DFT results

| Compound | Space group | Case | Theory | Result |
|---|---|---|---|---|
| TiHf2Si2 | P4/mbm, No. 127 | neutral silicon-site vacancy (V_Si), 30 atoms per supercell | HSE | density of states N(E) averaged over approximately EF ± 0.4 eV 0.628 states/eV per atom |
| CoNbSi | P4/nmm, No. 129 | gallium on the silicon site (Ga_Si), on 1 of 8 sublattice sites | HSE | density of states N(E) averaged over approximately EF ± 0.4 eV 0.296 states/eV per atom |
| TiHfTe3 | P2_1/m, No. 11 | - | SOGGA | density of states N(E) averaged over approximately EF ± 0.4 eV 0.663 states/eV per atom |
| W4PtCuAl10 | Fmmm | Ge substituting for Al (next to 6 Al, 1 Cu, 1 Pt and 4 W), 1 in 20 | GGA-PBEsol | density of states N(E) averaged over approximately EF ± 0.4 eV 0.314 states/eV per atom |
| Be2Nb3 | P4/mbm | Mo substituting for Nb (12-fold site), 1 in 18 | rMS-RPBEl | density of states N(E) averaged over approximately EF ± 0.4 eV 0.860 states/eV per atom |
| Pt5Cu4 | P1 | neutral Pt vacancy (site 2 of 5), 36-atom cell | GGA-PBEsol | density of states N(E) averaged over approximately EF ± 0.4 eV 0.815 states/eV per atom |
| Zn2BaGeSi | I4mm, No. 107 | lanthanum on the barium site (La_Ba), on 1 of 5 sublattice sites | r2SCAN+D3(BJ) | density of states N(E) averaged over approximately EF ± 0.4 eV 0.209 states/eV per atom |
| Mg2RhNiSb2 | C2/c | - | OFR2 | density of states N(E) averaged over approximately EF ± 0.4 eV 0.577 states/eV per atom |
| MnHgTe2 | R-3m | - | GGA-PBEsol | density of states N(E) averaged over approximately EF ± 0.4 eV 0.528 states/eV per atom; near-EF spin polarization 0.35 %; largest atomic spin magnetic moment 3.267 Bohr magnetons |
| AgPdO3 | Cmmm, No. 65 | nitrogen on the oxygen site (N_O) (3-fold site), on 1 of 18 sublattice sites | LDA | density of states N(E) averaged over approximately EF ± 0.4 eV 0.382 states/eV per atom |
| PdAu3 | Pmm2 | neutral Au vacancy (site 3 of 3), 32-atom cell | optPBE-vdW | density of states N(E) averaged over approximately EF ± 0.4 eV 0.399 states/eV per atom |
| La2PtAuZn4 | Amm2 | Co substituting for Pt, 1 in 4 | HSE | density of states N(E) averaged over approximately EF ± 0.4 eV 0.413 states/eV per atom |
| Pd2Sc3 | R-3, No. 148 | - | GGA-PBEsol | density of states N(E) averaged over approximately EF ± 0.4 eV 1.098 states/eV per atom |
| YNiSn | P31m | In substituting for Sn, 1 in 9 | OFR2 | density of states N(E) averaged over approximately EF ± 0.4 eV 0.502 states/eV per atom |
| MoW2NbTe8 | P3m1, No. 156 | - | rVV10 | density of states N(E) averaged over approximately EF ± 0.4 eV 0.344 states/eV per atom |
| Pd5ScS | P4/mmm, No. 123 | neutral antisite scandium on the palladium sublattice (Sc_Pd) (12-fold site), 28 atoms per supercell | HSE | density of states N(E) averaged over approximately EF ± 0.4 eV 0.337 states/eV per atom |
| In4GaAlSb6 | C2 | Sn substituting for In (site 1 of 4), 8.33% Sn | rev-vdW-DF2 | density of states N(E) averaged over approximately EF ± 0.4 eV 0.411 states/eV per atom |
| Pd6VTa | P4/mmm, No. 123 | niobium on the tantalum site (Nb_Ta), on 1 of 4 sublattice sites | WC | density of states N(E) averaged over approximately EF ± 0.4 eV 0.771 states/eV per atom; cell spin magnetic moment 8.96 Bohr magnetons; largest atomic spin magnetic moment 2.004 Bohr magnetons |
| spinel MnYb2Se4 | - | - | HSE | density of states N(E) averaged over approximately EF ± 0.4 eV 0.043 states/eV per atom; near-EF spin polarization 100 %; largest atomic spin magnetic moment 4.271 Bohr magnetons |
| Mo3TaS4Se4 | - | phosphorus on the sulfur site (P_S) (site 2 of 4) in a sheet, on 1 of 12 sublattice sites | HSE | density of states N(E) averaged over approximately EF ± 0.4 eV 0.192 states/eV per atom |
| NiRh2MgC | P4/mmm, No. 123 | silver on the rhodium site (Ag_Rh), on 1 of 12 sublattice sites | r²SCAN | density of states N(E) averaged over approximately EF ± 0.4 eV 0.390 states/eV per atom |
| W2TiSi2C5 | R3m | - | LDA | density of states N(E) averaged over approximately EF ± 0.4 eV 0.412 states/eV per atom |
| Zn3Ag9La | P-1, No. 2 | magnesium on the silver site (Mg_Ag) (10-fold site), on 1 of 18 sublattice sites | N12 | density of states N(E) averaged over approximately EF ± 0.4 eV 0.436 states/eV per atom |
| ZnNiY2 | Fm-3m, No. 225 | - | LDA | density of states N(E) averaged over approximately EF ± 0.4 eV 0.718 states/eV per atom; VRH shear modulus G 31.77 GPa; Young's modulus E in the Hill approximation 84.99 GPa; elastic modulus C11 132.6 GPa; elastic modulus C12 64.37 GPa; elastic modulus C44 30.31 GPa |
| Al4Pt4Sr3 | I-42m, No. 121 | neutral platinum interstitial (Pt_i), 33 atoms per supercell | GAM | density of states N(E) averaged over approximately EF ± 0.4 eV 0.439 states/eV per atom |
| HfPd5Cu2 | C2/m | neutral Cu vacancy, 32-atom cell | GGA-PBEsol | density of states N(E) averaged over approximately EF ± 0.4 eV 0.345 states/eV per atom |
| D03 Fe3Ge | - | gallium on the germanium site (Ga_Ge), on 1 of 8 sublattice sites | rMS-RPBEl | density of states N(E) averaged over approximately EF ± 0.4 eV 0.876 states/eV per atom; near-EF spin polarization -41.04 %; cell spin magnetic moment 51.87 Bohr magnetons; largest atomic spin magnetic moment 2.518 Bohr magnetons |
| Zr3Ti2Pt3 | P63/mcm | - | HSE | density of states N(E) averaged over approximately EF ± 0.4 eV 0.638 states/eV per atom |
| GaAgPd2Sc4 | R-3m, No. 166 | - | GGA-PBEsol | density of states N(E) averaged over approximately EF ± 0.4 eV 0.760 states/eV per atom |
| GaNi5As | P4/mmm, No. 123 | - | r2SCAN+rVV10 | density of states N(E) averaged over approximately EF ± 0.4 eV 0.415 states/eV per atom |
| Nb4AlC3 | P63/mmc | Co substituting for Al, 16.7% Co | HSE | density of states N(E) averaged over approximately EF ± 0.4 eV 0.235 states/eV per atom; near-EF spin polarization -12.30 %; cell spin magnetic moment 2.741 Bohr magnetons; largest atomic spin magnetic moment 2.520 Bohr magnetons |
| AgNi6Fe | P4/mmm, No. 123 | - | r²SCAN | density of states N(E) averaged over approximately EF ± 0.4 eV 0.784 states/eV per atom; near-EF spin polarization -63.81 %; largest atomic spin magnetic moment 3.075 Bohr magnetons |